DFT results

cubic ZnS (F-43m) with a 3.12% Ga fraction on the Zn sublattice (8.0×10²⁰ cm⁻³), regularly spaced neutral dopants, constrained to the pristine r2SCAN cell, no SO coupling by TASK on r²SCAN geometries (remark: not checked against measurements) => magnetic moment per dopant 1 μB, magnetic moment on Ga 0.39 μB, magnetic moment on Ga's neighbors 0.34 μB